DFT results

AlCoCuNi (Pmmm) by r2SCAN (remark: without LO-TO splitting) -> highest phonon wavenumber at q = 0 (without LO–TO splitting) 357 cm^-1
rhombohedral BaPdCuGa (R3m, No. 160), biaxially strained by -1.5% in the (0001) plane by PBEsol (remark: without LO-TO splitting) -> highest phonon wavenumber at q = 0 (without LO–TO splitting) 225 cm^-1